Calculated properties

Task: estimate the r2SCAN result for the (101) surface of LuCu2 [Imma] (ending in 2 Cu over Lu).
Answer: surface energy 1.7 J m⁻²

Q: What does HSE06 give for the (111) CaSnSr₂Te₄ surface [P2/m] (outermost layer CaSnSr2Te4, subsurface CaSnSr2Te4, from the bulk band edges)?
A: The valence band maximum below the vacuum level is 4.6 eV.

Q: What does r2SCAN give for the carbon–vacancy complex (C_{Al}–V_{Al}) in α-aluminum(III) oxide [R3̄c] (remark: C_Al–v_Al(-3) may not be converged; v_Al can rearrange into a lower defect)?
A: The complex binding energy for (C_{Al}-V_{Al})³⁻ formed from C_{Al}⁰ + V_{Al}³⁻ (positive means attraction) is 0.90 eV.

Q: What does HSE06 give for the silicon–vacancy complex (Si_{Ga}–V_{O}) in beta-gallium sesquioxide?
A: The complex binding energy for EF at the CBM (positive means attraction) is -1.07 eV and the complex binding energy for neutral pair from neutral constituents (positive means attraction) is -1.07 eV.

Q: What does r2SCAN give for a neutral vacancy on the tungsten sublattice (V_{W}) in BO₉Pr₃W [P6₃] (μ_W at the W-rich limit)?
A: The net magnetic moment change without the 4f contribution is 0.0 Bohr magnetons.

Task: estimate the r2SCAN result for the (101) AlHf₂Zr surface [P4/mmm] (outermost layer a half-occupied layer of HfAl, subsurface HfZr).
Answer: tensile surface stress τ averaged over in-plane directions 2.0 N/m

Q: What does r2SCAN+rVV10 give for a random alloy of Zn0.625Cd0.375Te [P63mc]?
A: The mixing enthalpy ΔH_mix is 10.1 meV atom⁻¹, the alloy interaction parameter is 0.086 eV per shared site, the density ρ is 5.75 g/cm3 and the (V − V_Vegard)/V_Vegard is -0.2 %.

Task: estimate the HSE06 result for BiCl₄I [C2/c].
Answer: calculated 1L band gap 3.35 eV

Task: estimate the r2SCAN result for the (011) CuO₈W₂Yb surface [P2/c] (outermost layer a half-occupied layer of O, subsurface CuO).
Answer: site-projected magnetic moment of the outermost Yb atoms 0.71 Bohr magnetons

Q: What does r2SCAN give for the (001) CaLa₂O₆Pt surface [P2₁/c] (outermost layer a half-occupied layer of La, subsurface O, from the bulk band edges)?
A: The electron affinity is 0.7 eV.

Q: What does r2SCAN with HSE06 band edges give for chlorine replacing oxygen (Cl_{O}) in scandium oxysulphide (Sc₂O₂S) [P6₃/mmc] (optimal growth conditions for forming the defect) (remark: further charges may be stable)?
A: The formation energy (EF = Eg/2) is 2.02 eV.

Q: What does r2SCAN with HSE06 band edges give for a vacancy on the arsenic sublattice (V_{As}) in AsMgPSi [I2₁2₁2₁]?
A: The number of unpaired electrons (q = +3) is 0.00, the number of unpaired electrons (q = +2) is 1, the number of unpaired electrons (q = +1) is 0.00, the number of unpaired electrons (q = 0) is 1 and the number of unpaired electrons (q = -1) is 0.00.

Task: estimate the r2SCAN with HSE06 band edges result for Nd on Y's site in Y6SeO12 [R-3] (in equilibrium with the phases into which the crystal would decompose) (remark: further charges may be stable).
Answer: formation energy (EF = Eg/2) 0.60 eV

Task: estimate the HSE06 result for the fluorine–tin complex (F_{O}–Sn_{Hf}) in monoclinic hafnium(IV) oxide.
Answer: (+/-) transition level above the valence band 4.14 eV and (+/-) transition level below the conduction band 1.54 eV

Q: What does r2SCAN with HSE06 band edges give for chromium replacing tantalum (Cr_{Ta}) in wolframite indium orthotantalate (remark: further charges may be stable)?
A: The emission FWHM at room temperature for electron capture in charge state 0 is 0.64 eV.

Task: estimate the r2SCAN result for the (001) Ag₂SnSr₂ surface [C2/c] (outermost layer a half-occupied layer of Sr, subsurface Sn).
Answer: work function 3.1 eV

Task: estimate the r2SCAN with HSE06 band edges result for a vacancy on the germanium sublattice (V_{Ge}) in GeMgSr [Pnma] (optimal growth conditions for forming the defect).
Answer: formation energy (EF = Eg/2) 1.28 eV

Task: estimate the r2SCAN result for the (103) surface of TaNb2Mo3 [P4/mmm] (ending in TaNb2Mo3 over TaNb2Mo3).
Answer: work function 4.5 eV

Task: estimate the HSE06 result for a vacancy on the oxygen sublattice (V_{O}) in strontium titanium trioxide (SrTiO₃) [Imma] (8g site at (0.25, 0.51, 0.25)) (remark: further charges may be stable; By its imaginary polar vibration the perfect crystal would distort at 0 K, and these numbers are for the undistorted form).
Answer: (2+/+) double donor level above the valence band 3.38 eV, (2+/+) double donor level below the conduction band 0.00 eV, (+/0) donor level above the valence band 3.38 eV and (+/0) donor level below the conduction band 0.00 eV

Q: What does r2SCAN give for a neutral vacancy on the titanium sublattice (V_{Ti}) in Se₄Ti₅ [I4/m] (8h site at (0.31, 0.38, 0), Ti-rich conditions)?
A: The unrelaxed formation energy E_f is 1.29 eV and the ΔM_tot is 2.1 Bohr magnetons.

Q: What does r2SCAN with HSE06 band edges give for lithium replacing cadmium (Li_{Cd}) in CdMg₂S₃ [Fdd2] (optimal growth conditions for forming the defect)?
A: The ΔEf(q = +1) with the Fermi energy at the VBM is 0.73 eV, the ΔEf(q = 0) with the Fermi energy at the VBM is 1.14 eV and the ΔEf(q = -1) with the Fermi energy at the VBM is 2.18 eV.

Q: What does r2SCAN+U give for the (010) monoclinic cobalt metagermanate surface (outermost layer 2 O, subsurface Co, from the bulk band edges)?
A: The electron affinity is 4.2 eV.

Task: estimate the r2SCAN result for the (10-11) surface of Sr3CaIrO6 [R-3c] (ending in Sr over O, from the bulk band edges).
Answer: valence band maximum below the vacuum level 3.1 eV

Task: estimate the r2SCAN result for the (112̄0) face of calcium monophosphide (CaP) [P6̄2m] (outermost layer 2 Ca, subsurface Ca and 6 P, from the bulk band edges) (remark: The ionisation energy lies outside the usual range, so it may be wrong).
Answer: valence band maximum below the vacuum level 2.1 eV